Relaxed structures from a DFT study of Co on Al's site in GaAl3P4 (P-43m)

They can include metastable forms and reference structures, such as a clean host or a free molecule. Learned potentials proposed many of the starting structures, and made any amorphous part.

A periodic cell (Al35CoGa12P48, charge -1, atomic moments summing to 2.5 μB), relaxed in r2SCAN:
96
Lattice="5.4726 10.9453 5.4726 5.4726 5.4726 -10.9453 -5.4726 10.9453 -5.4726" pbc="T T T"
P 1.338 17.825 -15.009
Al 2.738 10.944 -13.676
Al 0.001 13.691 -13.681
P 1.366 15.057 -12.313
P 4.092 17.789 -12.32
P 4.095 23.259 -12.321
Al 2.73 13.682 -10.953
Ga -0.029 16.443 -10.969
Al 2.712 19.175 -10.968
Al 2.763 8.23 -10.921
Ga 0.006 10.948 -10.944
Ga 5.448 10.92 -10.918
Al -2.733 13.683 -10.942
Ga 5.468 21.895 -10.945
P 1.378 12.312 -9.57
P -1.367 15.048 -9.574
P 4.103 15.047 -9.579
P 1.369 17.788 -9.583
P 6.842 17.784 -9.573
P 4.103 20.519 -9.58
P 4.143 9.534 -9.536
Al 2.762 5.488 -8.186
Al 0.011 8.205 -8.209
Co 5.474 8.202 -8.208
Al -2.732 10.94 -8.205
Al 2.762 10.916 -8.228
Al 8.183 10.917 -8.19
Al -0.001 13.676 -8.211
Al 5.473 13.675 -8.209
Al 2.731 16.417 -8.218
Al 8.215 16.418 -8.2
Al 5.475 19.158 -8.208
Al 2.739 21.89 -8.214
P 4.135 6.88 -6.881
P 6.804 9.536 -6.881
P 1.375 9.572 -6.843
P -1.372 12.317 -6.841
P 4.103 12.311 -6.845
P 1.37 15.047 -6.844
P 6.843 15.047 -6.84
P 4.103 17.785 -6.848
P 9.576 17.788 -6.837
P 1.369 20.522 -6.843
P 6.845 20.519 -6.839
P 4.103 23.261 -6.844
Ga 0.005 5.474 -5.469
Al -2.733 8.21 -5.471
Al 2.76 8.187 -5.494
Ga 0.002 10.939 -5.479
Ga 5.5 10.92 -5.5
Al -2.759 13.66 -5.451
Al 2.739 13.674 -5.478
Al 8.218 13.684 -5.464
Ga -0.006 16.412 -5.472
Ga 5.481 16.423 -5.467
Al 2.738 19.152 -5.475
Ga -5.442 10.972 -5.447
P 1.376 6.844 -4.101
P -1.367 9.578 -4.103
P 4.107 9.576 -4.112
P 1.37 12.314 -4.102
P 6.843 12.314 -4.106
P -1.375 15.047 -4.103
P 4.104 15.046 -4.106
P 9.582 15.058 -4.105
P 1.369 17.787 -4.105
P 6.854 17.787 -4.1
P 4.106 20.518 -4.105
Al -2.76 10.961 -2.759
Al 0.001 2.734 -2.726
Al 2.731 5.461 -2.733
Al -0.003 8.204 -2.738
Al 5.473 8.206 -2.746
Al 2.739 10.934 -2.744
Al -0.007 13.679 -2.737
Al 5.48 13.68 -2.738
Al 2.737 16.414 -2.738
Al 0 19.152 -2.732
P 1.367 4.102 -1.362
P -1.369 6.842 -1.367
P 4.101 6.844 -1.374
P 1.368 9.575 -1.37
P 4.099 12.317 -1.375
P 1.368 15.048 -1.369
P 6.842 15.049 -1.368
P 4.101 17.787 -1.373
P 1.37 20.52 -1.369
Al 2.731 8.201 0.003
Ga -0.007 10.949 -0.007
Ga 5.472 10.947 0
Al 2.735 13.679 0.003
P 1.369 6.838 1.37
P 4.103 9.574 1.368
P 6.845 12.314 1.372
P 4.104 15.047 1.37
P 1.371 17.788 1.372

A periodic cell (Al35CoGa12P48, charge +1, atomic moments summing to 1 μB), relaxed in r2SCAN:
96
Lattice="5.4726 10.9453 5.4726 5.4726 5.4726 -10.9453 -5.4726 10.9453 -5.4726" pbc="T T T"
P 1.308 17.878 -14.943
Al 0.001 13.687 -13.68
Al 2.733 16.444 -13.654
P 1.377 15.048 -12.311
P 4.083 23.241 -12.315
Ga 0.026 16.456 -10.973
Ga 5.442 5.523 -10.91
Al 2.726 8.226 -10.944
Ga 5.483 10.929 -10.93
Ga -0.006 10.953 -10.945
Al 2.744 13.683 -10.938
Al 2.752 19.136 -10.941
P 1.373 12.31 -9.569
P 6.841 12.306 -9.567
P 4.111 15.05 -9.571
P -1.366 15.075 -9.601
P 1.379 17.786 -9.567
P 4.103 20.523 -9.578
P 6.839 23.261 -9.572
P 4.152 9.485 -9.514
Al 2.752 5.512 -8.241
Co 5.468 8.236 -8.217
Al 2.738 10.925 -8.211
Al -2.754 10.961 -8.203
Al -0.004 13.702 -8.212
Al 5.478 13.683 -8.206
Al 2.745 16.415 -8.2
Al 0.008 19.153 -8.206
Al 5.476 19.159 -8.209
Al 2.731 21.885 -8.215
P 4.192 6.934 -6.921
P 6.797 9.449 -6.901
P 4.104 12.304 -6.856
P 4.1 23.263 -6.853
P 1.352 9.585 -6.845
P -1.392 12.331 -6.831
P 1.371 15.049 -6.838
P 6.841 15.057 -6.843
P 4.103 17.798 -6.842
P 9.57 17.812 -6.841
P 1.365 20.525 -6.84
P 6.84 20.537 -6.844
Al 2.741 2.75 -5.489
Ga 0 5.485 -5.485
Al -2.747 8.222 -5.459
Al 2.748 8.246 -5.497
Ga 5.454 10.908 -5.508
Ga -0.009 10.964 -5.468
Al -2.746 13.72 -5.45
Al 2.739 13.678 -5.475
Al 8.201 13.68 -5.483
Ga 0.012 16.433 -5.469
Ga 5.468 16.422 -5.477
Al 2.734 19.163 -5.469
P 1.381 6.853 -4.125
P -1.378 9.596 -4.098
P 4.109 9.574 -4.101
P 1.378 12.313 -4.103
P 6.84 12.291 -4.135
P -1.348 15.051 -4.099
P 4.102 15.053 -4.109
P 9.572 15.053 -4.105
P 1.37 17.805 -4.089
P 6.83 17.806 -4.11
P 4.09 20.54 -4.098
Al 5.483 13.685 -2.761
Al -2.751 16.383 -2.751
Al 0.003 2.746 -2.74
Al -2.73 5.475 -2.737
Al 2.748 5.491 -2.747
Al 0.009 8.224 -2.733
Al 2.747 10.954 -2.733
Al 0.017 13.681 -2.729
Al 2.736 16.424 -2.734
Al -0.012 19.163 -2.719
Al 5.456 19.164 -2.74
P 1.373 4.115 -1.373
P -1.359 6.832 -1.358
P 4.106 6.846 -1.366
P 1.384 9.577 -1.365
P -1.345 12.313 -1.36
P 4.117 12.331 -1.374
P 1.378 15.052 -1.366
P 6.859 15.076 -1.388
P 4.092 17.805 -1.367
P 1.353 20.555 -1.335
Al 2.744 8.207 0.008
Ga 0.017 10.941 0.012
Ga 5.476 10.954 -0.001
Al 2.746 13.686 0.003
Ga 0 16.416 -0.001
P 4.109 9.582 1.373
P 1.38 12.321 1.376
P 6.844 12.334 1.362
P 4.115 15.06 1.363
Al 2.741 10.948 2.74

A periodic cell (Al17CoGa6P24, charge +2), relaxed in HSE06:
48
Lattice="-5.4726 -5.4726 5.4726 -5.4726 5.4726 5.4726 -5.4726 0 -10.9453" pbc="T T T"
P -6.822 1.403 -6.866
Al -8.21 -2.686 -5.481
Ga -10.906 0.007 -5.479
Ga -5.407 0.011 -5.475
Al -8.211 2.785 -5.463
P -9.61 -4.061 -4.069
P -12.284 -1.41 -4.065
P -6.83 -1.352 -4.126
P -9.566 1.375 -4.114
Al -8.198 0.005 -2.781
Co -10.952 -2.736 -2.73
Al -13.692 0.006 -2.694
Al -2.739 -0.012 -2.738
Al -10.95 2.734 -2.736
Al -5.48 2.732 -2.714
P -9.609 -1.412 -1.408
P -4.098 -1.379 -1.371
P -12.331 1.378 -1.353
P -6.862 1.352 -1.369
P -9.575 4.092 -1.376
P -15.062 -1.351 -1.345
Al -8.194 -2.781 -0.003
Ga -10.987 0.004 0.004
Ga -5.48 -0.019 -0.016
Ga -0.068 0.013 -0.002
Al -8.206 2.729 0.003
P -9.575 -4.087 1.383
P -12.323 -1.35 1.388
P -6.852 -1.376 1.352
P -9.566 1.345 1.355
P -4.136 1.371 1.372
P -6.846 4.096 1.374
Al -5.466 -2.743 2.713
Al -8.208 -0.022 2.734
Al -2.738 0.015 2.686
Al -10.929 2.735 2.719
Al -13.682 0.017 2.789
Al -5.492 2.737 2.752
P -6.848 -4.086 4.089
P -9.565 -1.375 4.116
P -4.102 -1.352 4.089
P -6.85 1.343 4.115
P -12.283 1.373 4.102
Al -8.226 -2.779 5.475
Ga -10.94 -0.021 5.483
Al -8.211 2.724 5.47
P -9.561 1.35 6.838
P -6.846 4.096 6.846

A periodic cell (Al17CoGa6P24, net moment 2 μB), relaxed in HSE06:
48
Lattice="-5.4726 -5.4726 5.4726 -5.4726 5.4726 5.4726 -5.4726 0 -10.9453" pbc="T T T"
P -6.831 -1.344 -9.569
Al -8.196 0.046 -8.22
P -9.548 -1.356 -6.847
P -6.855 1.455 -6.838
Ga -10.938 -5.428 -5.462
Al -8.177 -2.744 -5.502
Ga -10.953 -0.048 -5.457
Ga -5.468 0.045 -5.489
Al -8.244 2.746 -5.441
P -9.57 -4.026 -4.107
P -6.832 -1.364 -4.124
P -9.596 1.342 -4.09
Co -10.944 -2.739 -2.74
Al -13.672 -0.039 -2.733
Al -8.228 -0.044 -2.739
Al -2.734 -0.003 -2.734
Al -10.946 2.74 -2.736
Al -5.497 2.731 -2.741
P -6.834 -4.095 -1.361
P -9.584 -1.448 -1.364
P -4.092 -1.379 -1.365
P -12.294 1.343 -1.385
P -6.863 1.349 -1.378
P -9.583 4.13 -1.381
Al -8.19 -2.738 0.023
Ga -10.938 -0.042 -0.011
Ga -5.478 -0.008 -0.005
Al -8.222 2.739 -0.018
P -9.572 -4.098 1.381
P -12.337 -1.357 1.382
P -6.83 -1.372 1.383
P -9.575 1.361 1.358
P -4.12 1.375 1.359
P -6.853 4.094 1.365
Al -5.451 -2.734 2.739
Al -13.695 0.048 2.732
Al -8.214 -0.005 2.736
Al -10.937 2.739 2.73
Al -5.486 2.733 2.744
P -6.841 -4.094 4.094
P -9.592 -1.376 4.091
P -6.849 1.353 4.119
P -4.122 4.105 4.117
Al -8.231 -2.742 5.45
Ga -10.943 -0.003 5.474
Al -8.2 2.739 5.492
P -6.855 -1.449 6.85
P -9.561 1.353 6.852

A periodic cell (Al17CoGa6P24, charge -1, net moment 3 μB), relaxed in HSE06 with forces of up to 0.11 eV/Å left:
48
Lattice="-5.4726 -5.4726 5.4726 -5.4726 5.4726 5.4726 -5.4726 0 -10.9453" pbc="T T T"
Al -8.2 0.007 -8.18
P -6.828 1.383 -6.86
P -9.576 -1.379 -6.834
Al -8.222 -2.764 -5.457
Ga -5.505 0.007 -5.486
Al -8.2 2.709 -5.487
P -9.595 -4.089 -4.083
P -12.301 -1.386 -4.086
P -6.851 -1.376 -4.096
P -9.579 1.368 -4.1
P -4.102 1.364 -4.111
Co -10.948 -2.735 -2.735
Al -5.485 -2.738 -2.731
Al -8.228 -0.012 -2.721
Al -2.737 0.006 -2.737
Al -10.947 2.737 -2.736
P -6.858 -4.106 -1.367
P -9.591 -1.386 -1.387
P -4.106 -1.367 -1.367
P -12.314 1.369 -1.372
P -6.843 1.375 -1.374
P -9.575 4.108 -1.37
Al -8.227 -2.713 -0.011
Ga -16.387 0.006 0.012
Ga -10.929 -0.018 -0.019
Ga -5.478 0.007 0.006
Al -8.214 2.738 -0.002
P -12.317 -1.378 1.36
P -6.844 -1.371 1.377
P -1.373 -1.363 1.371
P -9.581 1.375 1.373
P -4.09 1.367 1.366
P -6.841 4.105 1.367
Al -10.945 -2.737 2.724
Al -5.476 -2.738 2.749
Al -13.695 0.007 2.707
Al -8.21 0.009 2.737
Al -5.465 2.734 2.731
P -6.846 -4.109 4.112
P -9.577 -1.371 4.096
P -6.84 1.376 4.102
P -4.097 4.096 4.095
Al -8.193 -2.713 5.484
Ga -10.943 0.007 5.466
Ga -5.49 -0.018 5.489
Al -8.208 2.739 5.476
P -9.578 1.374 6.848
Al -8.192 -0.012 8.193

A periodic cell (Al17CoGa6P24, charge -2, net moment 2 μB), relaxed in HSE06:
48
Lattice="-5.4726 -5.4726 5.4726 -5.4726 5.4726 5.4726 -5.4726 0 -10.9453" pbc="T T T"
P -6.842 -1.352 -9.572
Al -8.197 0.018 -8.159
P -9.582 -1.377 -6.832
P -6.851 1.391 -6.841
Al -8.219 -2.774 -5.462
Ga -5.529 0.018 -5.489
Al -8.202 2.698 -5.482
Ga -10.987 -0.041 -5.426
P -9.569 -4.083 -4.105
P -6.857 -1.376 -4.091
P -9.587 1.367 -4.092
P -12.258 -1.423 -4.041
Al -13.637 -0.034 -2.775
Co -10.946 -2.842 -2.739
Al -5.49 -2.735 -2.734
Al -8.256 -0.034 -2.698
Al -2.738 0.019 -2.736
Al -10.947 2.733 -2.736
P -6.861 -4.098 -1.367
P -9.633 -1.424 -1.433
P -4.107 -1.363 -1.37
P -12.306 1.366 -1.38
P -6.848 1.379 -1.376
P -9.579 4.119 -1.373
Al -8.253 -2.681 -0.037
Ga -16.364 0.018 0.014
Ga -10.905 -0.042 -0.049
Ga -5.477 0.018 0.007
Al -8.219 2.749 -0.006
P -9.574 -4.101 1.358
P -12.311 -1.376 1.359
P -6.847 -1.367 1.375
P -9.585 1.38 1.37
P -4.088 1.375 1.368
P -6.841 4.11 1.37
Al -10.946 -2.733 2.723
Al -13.696 0.017 2.687
Al -8.211 0.021 2.737
Al -5.459 2.738 2.735
Al -5.476 -2.733 2.75
P -6.847 -4.1 4.116
P -9.574 -1.367 4.099
P -6.837 1.381 4.103
Al -8.168 -2.681 5.511
Ga -10.945 0.018 5.464
Al -8.203 2.749 5.48
P -9.573 1.378 6.85
P -9.563 -1.377 9.563

A periodic cell (Al17CoGa6P24, charge -4), relaxed in HSE06 with forces of up to 0.10 eV/Å left:
48
Lattice="-5.4726 -5.4726 5.4726 -5.4726 5.4726 5.4726 -5.4726 0 -10.9453" pbc="T T T"
P -6.842 -1.349 -9.555
Al -8.189 0.032 -8.144
P -6.808 1.432 -6.877
P -9.579 -1.37 -6.818
Al -8.208 -2.769 -5.457
Ga -5.536 0.03 -5.498
Al -8.194 2.693 -5.497
P -9.548 -4.111 -4.112
P -6.855 -1.368 -4.08
P -9.578 1.373 -4.099
P -4.104 1.361 -4.11
P -12.298 -1.401 -4.048
Co -10.914 -2.801 -2.815
Al -5.481 -2.742 -2.733
Al -8.261 -0.031 -2.69
Al -2.736 0.014 -2.729
Al -10.94 2.73 -2.737
P -6.863 -4.097 -1.365
P -9.642 -1.43 -1.421
P -4.105 -1.37 -1.365
P -12.307 1.379 -1.375
P -6.843 1.37 -1.381
P -9.582 4.122 -1.374
Al -8.255 -2.689 -0.028
Ga -16.371 0.006 0.016
Ga -10.911 -0.038 -0.039
Ga -5.48 0.006 0.013
Al -8.216 2.742 -0.012
P -12.317 -1.383 1.362
P -6.853 -1.379 1.381
P -9.579 1.375 1.365
P -4.085 1.368 1.37
P -6.849 4.107 1.373
Al -10.944 -2.739 2.719
Al -13.687 0.006 2.698
Al -8.212 0.011 2.739
Al -5.47 2.728 2.728
Al -5.477 -2.724 2.757
P -6.839 -4.101 4.119
P -9.577 -1.377 4.094
P -6.846 1.381 4.11
P -4.099 4.094 4.084
Al -8.181 -2.689 5.502
Ga -10.945 0.009 5.463
Ga -5.52 -0.03 5.519
Al -8.206 2.745 5.494
P -9.587 1.379 6.859
Al -8.182 -0.012 8.181

A periodic cell (Al17CoGa6P24, charge -3, net moment 1 μB), relaxed in HSE06:
48
Lattice="-5.4726 -5.4726 5.4726 -5.4726 5.4726 5.4726 -5.4726 0 -10.9453" pbc="T T T"
P -6.84 -1.362 -9.567
Al -8.169 0.022 -8.145
P -6.774 1.411 -6.889
P -9.558 4.087 -6.851
P -9.567 -1.377 -6.822
Ga -5.536 0 -5.497
Al -8.175 2.682 -5.507
Al -8.231 -2.788 -5.439
P -6.862 -1.384 -4.083
P -9.571 1.355 -4.097
P -4.098 1.355 -4.116
P -9.6 -4.081 -4.05
Co -10.994 -2.682 -2.811
Al -5.469 2.725 -2.76
Al -5.481 -2.737 -2.718
Al -8.248 -0.047 -2.687
Al -2.73 0.027 -2.733
Al -10.945 2.732 -2.738
P -6.863 -4.106 -1.369
P -9.613 -1.438 -1.403
P -4.094 -1.365 -1.365
P -12.307 1.356 -1.37
P -6.841 1.376 -1.37
P -9.579 4.104 -1.366
Al -8.234 -2.699 -0.013
Ga -10.904 -0.059 -0.035
Ga -16.349 0.009 0.035
Ga -5.472 0.024 0.014
Al -8.218 2.732 0.007
P -12.319 -1.385 1.359
P -6.844 -1.37 1.386
P -9.591 1.374 1.381
P -4.08 1.368 1.377
P -6.845 4.11 1.362
Al -13.707 -0.004 2.69
Al -8.213 0.026 2.738
Al -5.462 2.735 2.719
Al -5.483 -2.734 2.762
P -6.835 -4.108 4.129
P -9.591 -1.374 4.081
P -6.833 1.391 4.09
Al -8.204 -2.712 5.476
Ga -10.941 0.032 5.464
Ga -5.501 -0.017 5.494
Al -8.201 2.73 5.48
P -6.875 -1.358 6.828
P -9.588 1.395 6.858
Al -8.192 -0.009 8.186

A periodic cell (Al17CoGa6P24, net moment 4 μB), relaxed in HSE06:
48
Lattice="-5.4726 -5.4726 5.4726 -5.4726 5.4726 5.4726 -5.4726 0 -10.9453" pbc="T T T"
Al -8.196 0.003 -8.211
P -6.805 1.38 -6.865
Al -8.23 -2.733 -5.463
Ga -5.479 -0.007 -5.474
Al -8.192 2.739 -5.481
Ga -10.94 5.467 -5.472
P -9.62 -4.089 -4.076
P -12.275 -1.378 -4.077
P -6.855 -1.373 -4.099
P -9.57 1.375 -4.112
P -4.107 1.366 -4.105
Co -10.95 -2.736 -2.734
Al -5.479 -2.737 -2.735
Al -13.671 0.001 -2.733
Al -8.222 0 -2.741
Al -2.737 0.003 -2.737
Al -10.947 2.736 -2.736
Al -5.475 2.735 -2.736
P -6.852 -4.104 -1.371
P -15.037 -1.372 -1.373
P -9.618 -1.38 -1.395
P -4.102 -1.372 -1.372
P -12.324 1.377 -1.359
P -6.847 1.366 -1.369
P -9.576 4.097 -1.365
Al -8.228 -2.738 -0.012
Ga -10.946 0.005 -0.001
Ga -5.472 -0.001 -0.002
Al -8.211 2.731 0.004
P -12.315 -1.362 1.372
P -6.848 -1.373 1.361
P -9.575 1.369 1.378
P -4.097 1.368 1.371
P -6.844 4.1 1.371
Al -5.474 -2.738 2.735
Al -13.697 0.003 2.737
Al -8.21 -0.007 2.737
Al -5.469 2.736 2.736
P -6.84 -4.106 4.106
P -9.573 -1.375 4.112
P -4.106 -1.364 4.101
P -6.845 1.368 4.095
Al -8.192 -2.738 5.486
Ga -10.949 -0.001 5.472
Ga -5.473 0.004 5.471
Al -8.21 2.731 5.469
P -9.574 1.366 6.841
P -6.844 4.097 6.837

A periodic cell (Al17CoGa6P24, charge +1, net moment 3 μB), relaxed in HSE06:
48
Lattice="-5.4726 -5.4726 5.4726 -5.4726 5.4726 5.4726 -5.4726 0 -10.9453" pbc="T T T"
P -6.835 -1.345 -9.572
P -9.538 -1.347 -6.854
P -6.842 1.48 -6.823
Al -8.161 -2.717 -5.516
Ga -10.926 -0.029 -5.476
Ga -5.436 0.036 -5.475
Al -8.258 2.773 -5.431
P -9.576 -4.004 -4.118
P -6.829 -1.357 -4.121
P -9.596 1.347 -4.088
P -4.111 1.379 -4.076
Al -8.233 -0.045 -2.757
Co -10.939 -2.739 -2.742
Al -13.667 -0.039 -2.723
Al -2.733 -0.007 -2.735
Al -10.948 2.749 -2.737
Al -5.511 2.729 -2.723
P -6.833 -4.091 -1.359
P -4.091 -1.381 -1.368
P -12.297 1.347 -1.389
P -6.876 1.326 -1.373
P -9.58 4.125 -1.379
P -9.605 -1.466 -1.34
Al -8.18 -2.761 0.043
Ga -10.972 -0.025 0.008
Ga -5.474 -0.017 -0.005
Al -8.214 2.733 -0.015
P -6.833 -1.371 1.381
P -12.351 -1.35 1.393
P -9.57 1.351 1.352
P -4.117 1.378 1.355
P -6.852 4.091 1.369
Al -5.439 -2.733 2.722
Al -8.214 -0.012 2.737
Al -2.717 0.055 2.702
Al -10.93 2.732 2.73
Al -5.489 2.726 2.743
Al -13.698 0.054 2.76
P -6.832 -4.088 4.082
P -9.594 -1.376 4.091
P -6.853 1.348 4.123
P -4.124 4.113 4.113
Al -8.24 -2.758 5.431
Ga -5.496 -5.437 5.468
Ga -10.945 -0.011 5.475
Al -8.208 2.732 5.49
P -6.836 -1.464 6.833
P -9.552 1.334 6.849

A periodic cell (Al17CoGa6P24, charge +1, net moment 1 μB), relaxed in HSE06:
48
Lattice="-5.4726 -5.4726 5.4726 -5.4726 5.4726 5.4726 -5.4726 0 -10.9453" pbc="T T T"
P -6.844 -1.354 -9.565
P -6.871 1.454 -6.865
Al -8.183 -2.722 -5.489
Ga -10.916 -0.027 -5.45
Ga -5.448 0.039 -5.507
Al -8.237 2.763 -5.456
Ga -10.959 -5.433 -5.443
P -9.547 -4.027 -4.073
P -6.827 -1.345 -4.134
P -9.582 1.373 -4.101
P -12.314 -1.41 -4.043
Al -8.205 -0.004 -2.777
Co -10.943 -2.79 -2.745
Al -13.695 0.003 -2.703
Al -2.734 -0.001 -2.735
Al -10.948 2.744 -2.736
Al -5.476 2.728 -2.718
P -9.593 -1.412 -1.415
P -4.096 -1.382 -1.381
P -6.861 1.35 -1.374
P -12.311 1.373 -1.375
P -9.572 4.116 -1.384
P -15.069 -1.346 -1.346
Al -8.199 -2.784 -0.01
Ga -10.978 -0.026 -0.02
Ga -5.475 -0.013 -0.015
Al -8.213 2.736 -0.008
P -6.861 -1.368 1.349
P -9.574 1.344 1.346
P -9.58 -4.097 1.375
P -12.315 -1.373 1.379
P -4.131 1.36 1.375
P -6.847 4.09 1.382
Al -5.475 -2.735 2.719
Al -13.671 0.015 2.74
Al -8.214 -0.011 2.737
Al -2.745 0.018 2.724
Al -10.939 2.736 2.712
Al -5.482 2.731 2.761
P -6.836 -4.091 4.104
P -9.567 -1.372 4.122
P -4.1 -1.37 4.101
P -6.849 1.341 4.13
P -12.292 1.363 4.094
Al -8.222 -2.78 5.484
Ga -10.946 -0.01 5.485
Al -8.209 2.736 5.484
P -9.569 1.359 6.849

A periodic cell (Al17CoGa6P24, charge +2), relaxed in DD-RSH-CAM:
48
Lattice="-5.4726 -5.4726 5.4726 -5.4726 5.4726 5.4726 -5.4726 0 -10.9453" pbc="T T T"
P -6.846 -1.373 -9.567
P -6.829 1.407 -6.876
Al -8.236 -2.689 -5.483
Ga -10.919 0.004 -5.492
Ga -5.387 0.006 -5.474
Al -8.22 2.787 -5.465
P -12.268 -1.433 -4.068
P -6.844 -1.364 -4.122
P -9.576 1.378 -4.111
P -9.661 -3.952 -3.968
Al -8.203 0.01 -2.797
Co -10.99 -2.712 -2.69
Al -13.67 -0.011 -2.699
Al -2.727 -0.014 -2.741
Al -10.957 2.736 -2.726
Al -5.494 2.739 -2.722
P -9.606 -1.47 -1.455
P -4.087 -1.381 -1.381
P -6.862 1.343 -1.377
P -9.565 4.088 -1.381
P -15.059 -1.335 -1.335
P -12.341 1.382 -1.348
Al -8.179 -2.784 -0.008
Ga -10.985 -0.015 -0.014
Ga -5.476 -0.026 -0.012
Ga -0.05 0.035 0.024
Al -8.195 2.724 0.001
P -9.563 1.336 1.34
P -9.571 -4.079 1.389
P -6.855 -1.388 1.353
P -12.344 -1.343 1.39
P -4.13 1.375 1.377
P -6.841 4.09 1.374
Al -5.458 -2.747 2.702
Al -8.203 -0.02 2.727
Al -2.742 0.006 2.695
Al -10.918 2.722 2.714
Al -13.7 0.043 2.783
Al -5.485 2.748 2.761
P -6.835 -4.08 4.089
P -9.558 -1.382 4.11
P -4.105 -1.359 4.078
P -12.277 1.364 4.1
P -6.851 1.353 4.104
Al -8.224 -2.795 5.467
Ga -10.931 -0.021 5.482
Al -8.205 2.721 5.468
P -9.543 1.342 6.841

A periodic cell (Al17CoGa6P24, charge +2), relaxed in DD-RSH-CAM:
48
Lattice="-5.4726 -5.4726 5.4726 -5.4726 5.4726 5.4726 -5.4726 0 -10.9453" pbc="T T T"
P -6.902 1.33 -6.791
Al -8.185 -2.706 -5.495
Ga -10.919 0.015 -5.491
Ga -5.415 -0.008 -5.468
Al -8.238 2.766 -5.447
P -9.526 -4.135 -4.146
P -6.839 -1.369 -4.106
P -9.589 1.373 -4.093
Al -8.187 0.022 -2.771
Co -10.945 -2.736 -2.739
Al -2.739 -0.008 -2.733
Al -5.466 2.729 -2.731
Al -10.947 2.751 -2.731
P -4.101 -1.378 -1.375
P -12.314 1.37 -1.377
P -6.843 1.369 -1.373
P -9.557 4.094 -1.375
P -9.528 -1.336 -1.337
Al -8.187 -2.771 0.014
Ga -10.973 0.014 0.014
Ga -5.474 -0.012 -0.01
Ga -0.059 -0.005 -0.006
Al -8.197 2.732 -0.002
P -9.568 -4.097 1.379
P -12.314 -1.375 1.375
P -6.842 -1.37 1.367
P -9.551 1.366 1.369
P -4.118 1.375 1.377
P -6.851 4.101 1.379
Al -5.48 -2.741 2.731
Al -8.206 -0.016 2.735
Al -2.755 -0.008 2.698
Al -10.93 2.727 2.731
Al -5.492 2.735 2.736
Al -13.662 -0.005 2.77
P -6.852 -4.094 4.096
P -9.575 -1.369 4.101
P -4.105 -1.374 4.1
P -12.3 1.376 4.101
P -6.863 1.37 4.101
P -4.112 4.103 4.111
Al -8.235 -2.769 5.461
Ga -10.945 -0.015 5.481
Al -8.22 2.729 5.474
P -6.898 -1.33 6.807
P -9.582 1.374 6.842
P -6.856 4.091 6.846
Al -8.241 0.022 8.241

A periodic cell (Al17CoGa6P24, charge +1, net moment 1 μB), relaxed in DD-RSH-CAM with forces of up to 0.17 eV/Å left:
48
Lattice="-5.4726 -5.4726 5.4726 -5.4726 5.4726 5.4726 -5.4726 0 -10.9453" pbc="T T T"
P -6.85 -1.356 -9.554
P -9.577 -1.378 -6.83
P -6.921 1.383 -6.813
P -9.589 4.107 -6.817
Al -8.176 -2.741 -5.495
Ga -10.934 -0.015 -5.457
Ga -5.437 0.021 -5.491
Ga -10.963 -5.447 -5.443
Al -8.242 2.751 -5.439
P -9.506 -4.079 -4.103
P -6.831 -1.367 -4.128
P -9.591 1.362 -4.081
Al -8.164 0.021 -2.768
Co -10.944 -2.738 -2.733
Al -2.732 -0.007 -2.73
Al -5.456 2.721 -2.746
Al -10.941 2.755 -2.735
P -4.089 -1.384 -1.374
P -12.296 1.37 -1.393
P -6.837 1.383 -1.369
P -9.56 4.117 -1.387
P -9.489 -1.338 -1.346
Al -8.162 -2.767 0.002
Ga -10.961 -0.007 -0.008
Ga -5.47 -0.008 -0.01
Al -8.211 2.745 -0.008
P -9.548 -4.097 1.363
P -12.3 -1.381 1.374
P -6.839 -1.367 1.375
P -9.555 1.363 1.368
P -4.131 1.368 1.384
P -6.849 4.093 1.38
Al -13.653 0.004 2.731
Al -8.211 -0.016 2.744
Al -2.761 0.005 2.734
Al -10.932 2.742 2.725
Al -5.488 -2.737 2.755
Al -5.487 2.74 2.756
P -6.856 -4.094 4.119
P -9.583 -1.378 4.103
P -12.287 1.364 4.09
P -6.861 1.363 4.119
Al -8.246 -2.762 5.477
Ga -10.941 -0.004 5.485
Al -8.208 2.742 5.494
P -6.932 -1.347 6.848
P -9.588 1.39 6.858
Al -8.254 0.026 8.241

A periodic cell (Al17CoGa6P24, net moment 2 μB), relaxed in DD-RSH-CAM with forces of up to 0.21 eV/Å left:
48
Lattice="-5.4726 -5.4726 5.4726 -5.4726 5.4726 5.4726 -5.4726 0 -10.9453" pbc="T T T"
P -6.835 -1.358 -9.574
P -9.553 -1.378 -6.836
P -6.917 1.365 -6.797
Ga -10.927 -5.455 -5.479
Al -8.183 -2.766 -5.487
Ga -10.943 -0.031 -5.459
Ga -5.447 0.016 -5.476
Al -8.245 2.75 -5.447
P -9.545 -4.099 -4.135
P -6.849 -1.369 -4.109
P -9.585 1.353 -4.079
Co -10.94 -2.741 -2.74
Al -5.469 -2.726 -2.734
Al -8.214 -0.021 -2.72
Al -2.731 -0.006 -2.736
Al -10.947 2.742 -2.736
Al -5.484 2.728 -2.748
P -6.842 -4.089 -1.371
P -4.096 -1.374 -1.369
P -12.295 1.357 -1.391
P -6.852 1.374 -1.374
P -9.566 4.116 -1.391
P -9.554 -1.38 -1.326
Al -8.189 -2.723 0.016
Ga -10.928 -0.009 0.003
Ga -5.482 -0.007 -0.004
Al -8.216 2.745 -0.007
P -9.558 -4.095 1.379
P -12.319 -1.374 1.374
P -6.834 -1.374 1.394
P -9.57 1.385 1.38
P -4.117 1.374 1.359
P -6.844 4.093 1.371
Al -5.464 -2.733 2.746
Al -13.677 0.027 2.716
Al -8.215 -0.001 2.736
Al -2.747 0.009 2.713
Al -5.481 2.726 2.737
P -6.846 -4.098 4.094
P -9.588 -1.379 4.083
P -6.851 1.361 4.112
P -4.113 4.09 4.092
Al -8.234 -2.743 5.446
Ga -10.946 0.003 5.469
Al -8.204 2.744 5.483
P -6.914 -1.384 6.822
P -9.572 1.379 6.848
Al -8.22 -0.004 8.21
